First-principles data

formula & symmetry & case & theory & remark & result \\
\hline
Si & - & (Au$_{Si}$–Al$_{Si}$) defect complex, spin magnetic moments of 1 and 0 μB in charge states -1 and -2, respectively & DD-r2SCAN + one-dimensional multiphonon theory with HSE06 coupling & such values missed their lab check badly, and real capture can be far faster & electron-capture cross section of the -1 charge state at 300 K, direct multiphonon process 3.9e-17 cm² \\
β-Si$_3$N$_4$ & - & Ge$_{N}$ defect, N site with Si coordination number 3 and average bond distance 1.73 Å, supercell moment 1 μB for charge +2, 0 μB for charge +1 & HSE06 + one-dimensional multiphonon theory & one charge is never the lowest (negative U); such values missed their lab check badly, and real capture can be far faster & hole capture cross-section σ$_p$ at 300 K via direct multiphonon emission, defect charge q = +1 before capture 8.3e-23 cm²; hole capture cross-section σ$_p$ at 150 K via direct multiphonon emission, defect charge q = +1 before capture 5e-24 cm²; hole capture cross-section σ$_p$ at 450 K via direct multiphonon emission, defect charge q = +1 before capture 3.5e-22 cm²; hole capture coefficient C$_p$ at 300 K by direct multiphonon capture, initial charge state +1 9.7e-16 cm³/s; E$_a$(σ$_p$) near 300 K, q = +1 before capture 0.10 eV \\
HfO2 & Pca21 & Lu on Hf's site, net spin 2 μB at charge +1 and 1 μB at charge 0 & r2SCAN + one-dimensional multiphonon theory with HSE06 coupling & the same atoms are lower as another defect; one charge would lose its carrier to a band; from an extrapolated curve; near or past the s-wave limit, so it only shows fast capture; such values missed their lab check badly, and real capture can be far faster & hole capture cross-section σ$_p$ at 300 K via direct multiphonon emission, defect charge q = 0 before capture 1.2e-17 cm² \\
InGaZnO$_4$ & P2/m, no. 10 & (V$_{O}$–Hf$_{In}$) defect complex, in the cation-ordered cell, at the In site with 6 O nearest neighbours (average bond 2.19 Å) and the O site with 3 In and 1 Zn nearest neighbours (average bond 2.12 Å), spin moment 1 μB for charge +2 and 0 μB for charge +1, with the charge-+2 state metastable & HSE06 + one-dimensional multiphonon theory & one charge is never the lowest (negative U); the pair isn't bound at some charges; one vibration describes it poorly; near or past the s-wave limit, so it only shows fast capture; such values missed their lab check badly, and real capture can be far faster & electron-capture cross section of the +2 charge state at 300 K, direct multiphonon process 7.4e-12 cm²; electron-capture cross section of the +2 charge state at 150 K, direct multiphonon process 1.6e-11 cm²; electron-capture cross section of the +2 charge state at 450 K, direct multiphonon process 4.6e-12 cm²; direct multiphonon rate coefficient for electron capture at T = 300 K into the defect with initial charge q = +2 0.00017 cm³/s; activation energy of the electron capture cross-section near 300 K, charge state +2 -0.03 eV \\
4H-SiC & - & Be$_{C}$ defect, at the k site of C, total magnetic moment 3 μ_B for q = +1 and 2 μ_B for q = 0 & HISS + one-dimensional multiphonon theory with HSE06 coupling & one charge is never the lowest (negative U); the same atoms are lower as another defect; the spin is unsure; such values missed their lab check badly, and real capture can be far faster & hole capture cross-section σ$_p$ at 300 K via direct multiphonon emission, defect charge q = 0 before capture 1.7e-18 cm² \\
alpha-quartz SiO$_2$ & P3$_2$21, no. 154 & (V$_{O}$–B$_{Si}$) defect complex, total spin moment of 0 μB in the +1 charge state and 1 μB in the 0 charge state, with a metastable structure in the +1 charge state & HSE06 + one-dimensional multiphonon theory & the carrier changes its orbital on the way; such values missed their lab check badly, and real capture can be far faster & hole capture cross-section σ$_p$ at 300 K via direct multiphonon emission, defect charge q = 0 before capture 4.9e-20 cm²; hole capture cross-section σ$_p$ at 150 K via direct multiphonon emission, defect charge q = 0 before capture 3e-20 cm²; hole capture cross-section σ$_p$ at 450 K via direct multiphonon emission, defect charge q = 0 before capture 1.1e-19 cm²; hole capture coefficient C$_p$ at 300 K by direct multiphonon capture, initial charge state 0 2.8e-13 cm³/s; E$_a$(σ$_p$) near 300 K, q = 0 before capture 0.04 eV \\
GaN & - & V$_{Ga}$ defect, spin magnetic moments of 1 and 0 μB in charge states -2 and -3, respectively & DD-r2SCAN + one-dimensional multiphonon theory with HSE06 coupling & such values missed their lab check badly, and real capture can be far faster & electron-capture cross section of the -2 charge state at 300 K, direct multiphonon process 8.1e-21 cm² \\
monoclinic Ga$_2$O$_3$ & - & Te$_{O}$ defect, O site with Ga coordination number 3 and average bond distance 1.91 Å, supercell moment 0 μB for charge +4, 1 μB for charge +3 & HSE06 + one-dimensional multiphonon theory & the same atoms are lower as another defect; a lower electronic state was found; one charge is never the lowest (negative U); one vibration describes it poorly; from an extrapolated curve; such values missed their lab check badly, and real capture can be far faster & electron-capture cross section of the +4 charge state at 300 K, direct multiphonon process 7e-14 cm²; electron-capture cross section of the +4 charge state at 150 K, direct multiphonon process 1.3e-13 cm²; electron-capture cross section of the +4 charge state at 450 K, direct multiphonon process 4.9e-14 cm²; direct multiphonon rate coefficient for electron capture at T = 300 K into the defect with initial charge q = +4 1.6e-06 cm³/s; activation energy of the electron capture cross-section near 300 K, charge state +4 -0.02 eV \\
wurtzite AlN & P63mc & Zn on Al's site, net spin 2 μB at charge +1 and 1 μB at charge 0 & r2SCAN + one-dimensional multiphonon theory with HSE06 coupling & one charge would lose its carrier to a band; such values missed their lab check badly, and real capture can be far faster & hole capture cross-section σ$_p$ at 300 K via direct multiphonon emission, defect charge q = 0 before capture 8.7e-20 cm² \\